First-principles data

* (0001) face of AlN with NH2 on three quarters of the surface aluminum atoms and NH3 on the remainder, after MoOF4 converts one N-H* site to N-MoOF3* with loss of HF, H2 adsorbed, in-plane cell area 1.00 nm²: r2SCAN+rVV10 (remark: the polar slab has an unscreened field; the precursor's own reaction is doubtful; the reference surface relaxed to a lower form) minimum interatomic distance between H of the adsorbed molecule and Mo of the substrate surface 2.78 Å, adsorbate net charge from Bader analysis 0.01 e
* wurtzite CoO(0001) with 5.7 bridging OH per nm² (a model of cobalt's native oxide), carrying the product of O-H* + Mo(NtBu)2(NMe2)2 → O-Mo(NtBu)2(NMe2)* + HNMe2, H2 adsorbed, 1.40 nm² cell: r2SCAN+rVV10 (remark: the reference surface relaxed to a lower form) minimum interatomic distance between H of the adsorbed molecule and Mo of the substrate surface 3.40 Å, adsorbate net charge from Bader analysis -0.01 e
* clean molybdenum (110) surface, H2 adsorbed on a full inhibitor layer of butanoic acid (bound by nPrCOOH → C4H7O* + O* + ½ H2; 3.9 per nm²), in-plane cell area 1.54 nm²: r2SCAN+rVV10 minimum interatomic distance between H of the adsorbed molecule and Mo of the substrate surface 1.83 Å, max. intramolecular H-H elongation (adsorbed vs. gas phase) 19 %, adsorbate net charge from Bader analysis -0.14 e
* non-crystalline TiO2 with 4.1 OH groups per square nanometre and Mo(=NtBu)2(NMe2) grafted onto O by dimethylamine elimination between Mo(=NtBu)2(NMe2)2 and a surface O-H group, H2 adsorbed, in-plane cell area 1.46 nm²: r2SCAN+rVV10 (remark: one patch of a glass that a learned potential made; the precursor's own reaction is doubtful) minimum interatomic distance between H of the adsorbed molecule and Mo of the substrate surface 2.47 Å, adsorbate net charge from Bader analysis 0.01 e